Calculated properties

Compound, Space group, Functional, Result
Ba2ZnSbO6, R-3m, r²SCAN, mean phonon frequency (Ba) 90 cm-1; mean phonon frequency (Zn) 201 cm-1; mean phonon frequency (Sb) 227 cm-1; mean phonon frequency (O) 364 cm-1
BaB2O4, R-3c, r²SCAN, mean phonon frequency (Ba) 97 cm-1; mean phonon frequency (B) 907 cm-1; mean phonon frequency (O) 506 cm-1